First-principles data

HSE06 gives a (10-10) film of Pd$_{4}$Cu$_{3}$Ga$_{2}$ (about 7 Å thick (on the ordered crystal's own axes), with Ag for the outermost Cu) a work function φ of 4.25 eV.
AM05 gives the (1 0 1) Y$_{5}$NiAu$_{4}$ surface (No. 123) (10.3 Å film) a work function φ of 2.84 eV.
r²SCAN predicts that a (001) film of Pd$_{4}$Au$_{5}$ (about 12 Å thick ({100} on the underlying cubic axes), with Zn for the outermost Au) has a work function φ of 4.77 eV.
r2SCAN+rVV10 predicts that the (110) surface of Mg2ZrRh (P4mm) (9.2 Å film) has a work function φ of 3.93 eV.
HSE06 gives the (1 1 0) BaAu$_{2}$InSn surface (No. 129) (7.3 Å film) a work function φ of 3.58 eV.
AM05 predicts that the (0 1 0) Sr$_{3}$Cu$_{2}$Ge$_{3}$ surface (No. 63) (11.4 Å film) has a work function φ of 2.44 eV.
HISS gives the (11-20) surface of MgB (R-3m) (6.2 Å film) a work function φ of 4.14 eV.
HSE06 gives a (110) film of Ti$_{2}$MoAl (about 14 Å thick) a work function φ of 4.62 eV.
r²SCAN predicts that a neutral molybdenum-on-sulfur antisite (Mo$_\text{S}$) (next to 2 Mo and 1 Ti) in a sheet of TiMoReS$_{6}$ (27-atom cell) (remark: doubtful) has a work function φ of 5.03 eV.
rev-vdW-DF2 gives a sheet of As$_{3}$Se$_{4}$ (No. 166) (1 layer) a work function φ of 4.67 eV.
MS-B86bl gives the (0 0 1) HfTiN surface (No. 12) (19.4 Å film) a work function φ of 3.70 eV.
BEEF-vdW gives the (11$\bar{2}$0) Rh$_{3}$Cu surface (No. 166) (4.0 Å film) a work function φ of 4.57 eV.
rev-vdW-DF2 gives the (1 1 0) Ti$_{4}$IrRh surface (No. 123) (8.6 Å film) a work function φ of 4.27 eV.
r2SCAN-L gives the (110) surface of TiPd4 (I4/m) (8.7 Å film) a work function φ of 4.36 eV.
TM gives a sheet of PtV$_{2}$Te$_{6}$ a work function φ of 4.89 eV.
SCAN gives the (1 1 0) NbWGe$_{4}$ surface (No. 12) (6.2 Å film) a work function φ of 4.85 eV.
HSE06 predicts that the (1 0 0) RhAg$_{2}$Zn$_{5}$ surface (No. 139) (5.9 Å film) has a work function φ of 4.22 eV.
PBEsol gives a (100) film of Sc$_{2}$Pt$_{5}$Zn (about 8 Å thick (on the ordered crystal's own axes), with Rh for the outermost Pt) a work function φ of 4.05 eV.
PBEsol gives the (10$\bar{1}$0) Mg$_{3}$RhAg$_{2}$ surface (No. 164) (11.8 Å film) a work function φ of 3.79 eV.
PBEsol predicts that the (0 1 0) UAg$_{2}$Tl$_{2}$Se$_{4}$ surface (No. 12) (6.3 Å film) has a work function φ of 4.50 eV.
HSE06 gives the (10$\bar{1}$0) Sc$_{3}$PdAl$_{3}$Si$_{2}$ surface (No. 189) (5.7 Å film) a work function φ of 3.58 eV.
r²SCAN predicts that the (10$\bar{1}$1) Ta$_{2}$N surface (No. 162) (6.7 Å film) has a work function φ of 3.62 eV.
r2SCAN+D3(BJ)-ATM+SOC predicts that the (0 1 0) Y$_{6}$In$_{5}$Ga surface (No. 65) (15.6 Å film) has a work function φ of 3.82 eV.
rev-vdW-DF2 predicts that the (0 0 1) WRh$_{3}$ surface (No. 59) (4.7 Å film) has a work function φ of 5.01 eV.